Simulation summary

Crystal  Space group  Functional  Result  measured
1T-HfS2  P-3m1  r2SCAN+rVV10  ρ 6.00 g/cc; energy relative to competing phases -87 meV per atom; atomization energy per atom 6.09 eV atom⁻¹  density 6.03 g/cm³
orthorhombic TiNbAs(210) surface  Pnma  RPBE  C adsorption energy (RPBE) 1.69 eV  -
Bi2AsSe2  C2/m  r2SCAN+D4  elongation of the equilibrium crystal habit 1.02; flatness of the Wulff polyhedron 1.8; largest {hkl} Wulff area fraction 41 %; surface energy weighted by Wulff facet area fractions 0.42 J m⁻²; ΔE_f (5 nm particle) -0.182 eV atom⁻¹; sphericity (Wulff construction) 0.86  -
cubic Sr3ZnO  Pm-3m  DFT (r2SCAN)  cell volume per atom 27.5 Å³/atom  -
orthorhombic YMgCo2Ni2(011) surface  Imm2  DFT (r2SCAN)  oxygen adsorption energy calculated with the r²SCAN functional -2.079 eV  -
MgNiSb2  P-3m1  DFT (r2SCAN)  mean energy for a set of vacant lattice sites 0.42 eV  -
triclinic Co2Ni13  P-1  DFT (r2SCAN)  mean energy for a set of vacant lattice sites 1.54 eV  -
sulvanite-type Cu3TaS4  -  r2SCAN+rVV10  cell volume per atom 20.2 Å³/atom  -